Simulation summary

Calculations on Co$_{2}$Fe [P4/mmm, #123] with DFT-r2SCAN yield a magnetization M of 2.21 μ_B/atom. With r2SCAN+U, we obtain for CaCr$_{2}$O$_{9}$P$_{2}$ [Pnma, #62] a r2SCAN+U BTE phonon MFP at 50% thermal conductivity accumulation at 300 K of 17.8 nm and a r2SCAN+U BTE 4ph share of heat-carrying phonon scattering at T = 300 K of 20.1 %. With isotropic Eliashberg theory in r2SCAN, we obtain for LaRhGa4Ge2 [R-3m] (spin-orbit: if heavy) a T$_{c}$ (isotropic Migdal–Eliashberg) of 0.8 K. Calculations on CdCuGaS$_{3}$ [Cc, #9] (temperature: 600, bands: hse06, carriers: holes, doping: 19) with strained cells' levels (r2SCAN, without spin-orbit coupling) yield a valence-band deformation potential of 1.1 eV. With DFT-r2SCAN, we obtain for La$_{3}$Ni$_{2}$Si$_{3}$ [Cmcm, #63] a bulk modulus B$_{0}$ of 81 GPa. With Boltzmann equation in r2SCAN+rVV10, we obtain for As$_{4}$Rb$_{2}$Zn$_{5}$ [Cmcm, #63] an off-diagonal share of the phonon thermal conductivity at 300 K (r2SCAN including dispersion interactions) of 16.41 %, a max-to-min anisotropy ratio of the phonon thermal conductivity at 300 K from r²SCAN BTE calculations of 1.42, a lattice contribution to the thermal conductivity along the least conducting axis at 300 K, calculated by solving the BTE with the r²SCAN functional of 1.33 W/m-K, a mean relative phonon linewidth at 300 K (dispersion-corrected r2SCAN) of 4.2 % and a BTE-calculated mean phonon thermal conductivity κ$_{ph}$ at 300 K using the r²SCAN functional of 1.69 W/m-K. Calculations on the (2 0 1) facet of cerussite (lead(II) carbonate) [Pnma, #62] with r2SCAN+rVV10 yield a surface formation energy of 0.45 J/m2. Calculations on ordered Mg$_{0.5}$Cd$_{0.5}$Se [Pmn2$_{1}$, #31] (bands: hse06, direction: fastest, kelvin: 300, field: 100, length: 50, alpha: 0.2) with ensemble Monte Carlo (on r2SCAN's valleys corrected by HSE06, with an input set by hand) (remark: with an input chosen by hand) yield an average electron velocity over the first 50 nm at 100 kV/cm of 2.85 10⁷ cm/s and a Monte Carlo electron mobility along the field of 490 cm²/(V s). Calculations on Ca$_{2}$O$_{16}$Zr$_{7}$ [R-3, #148] with DFT-HSE06 yield a calculated bandgap of 5.49 eV. Calculations on As8Te3 [R-3m] with r2SCAN+D4 yield a heat of formation of 0.05 eV/atom. Calculations on B$_{5}$Be$_{2}$O$_{11}$Y [Pna2$_{1}$, #33] with DFT-HSE06 yield a calculated bandgap of 7.25 eV. With r2SCAN+rVV10, we obtain for Ni$_{2}$PdS$_{4}$ [Imma, #74] a magnetization M of 0.01 μ_B/atom. Calculations on O$_{5}$Y$_{2}$Zr [Pnma, #62] with G0W0 from r2SCAN (with r2SCAN's spin-orbit coupling added) yield a calculated minimum direct band gap (G0W0+SOC) of 5.21 eV and a calculated G0W0+SOC direct–fundamental gap difference of 0.00 eV. With r2SCAN, with independent particles, we obtain for CaGe$_{2}$Ru$_{2}$ [I4/mmm, #139] a 365 nm k value of the film of 2.05 and a refractive index n of the film at 365 nm of 2.50. With DFT-r2SCAN, we obtain for CdLiRbSe$_{2}$ [I-4m2, #119] a magnetization M of 0.00 μ_B/atom. With DFT-r2SCAN, we obtain for Ge$_{7}$InZr$_{4}$ [I-4m2, #119] a r2SCAN square-wire resistivity ρ (w = 8 nm, T = 300 K, any SOC correction included) of 52.6 micro-ohm cm, a Drude momentum relaxation time of electrons at 300 K in r2SCAN, with any spin-orbit coupling correction included of 19.2 fs, a phonon-limited resistivity at 77 K from the Ziman formula (r2SCAN, including any spin-orbit correction) of 4.64 micro-ohm cm, a plasma frequency (r2SCAN, with any SOC correction) of 2.76 eV, a phonon-limited (1/ρ)(dρ/dT) at T = 300 K of 0.368 % per K and a ratio of worst-direction to best-direction resistivity in r2SCAN, after any SOC correction of 2.67. Calculations on Hf$_{2}$IrMn(1 1 0) [Fm-3m, #225] (non-spin-polarized) with DFT-r2SCAN yield a surface formation energy of 2.58 J/m2. Calculations on Ca$_{3}$NbO$_{6}$ [Cmc2$_{1}$, #36] with r2SCAN, for one domain at 0 K yield an absolute value of the piezoelectric charge constant d$_{33}$ along the c axis of 0.3 pC/N. With DFT-r2SCAN, we obtain for Cu$_{3}$FeS$_{4}$ [I-42m, #121] a shear modulus G of 22 GPa and an elastic modulus of 61 GPa. Calculations on BaGeO$_{6}$Te [P312, #149] with r2SCAN+U yield a heat of formation of -2.06 eV/atom. With r2SCAN+D4, we obtain for SiSe (silicon monoselenide) [Cmc2$_{1}$, #36] a lattice contribution to the thermal conductivity at 300 K, maximized over direction (Boltzmann equation, r2SCAN functional) of 15.20 W/m-K and a Δκ$_{L}$/κ$_{L}$ from natural to isotopically pure composition (r2SCAN+vdW, 300 K) of 3.5 %. With DFT-r2SCAN, we obtain for Al$_{3}$Ge$_{3}$Y [P6$_{3}$mc, #186] a volume per atom of 21.6 Å³/atom. Calculations on ZnSnN$_{2}$ (zinc tin nitride) [P3m1, #156] with DD-r2SCANH with spin-orbit coupling yield an offset of the lowest direct gap above the band gap computed with DD-r²SCANH of 0.27 eV. Calculations on AlBiCdTe [Pmn2$_{1}$, #31] with DFT-r2SCAN yield a magnetization M of 0.00 μ_B/atom.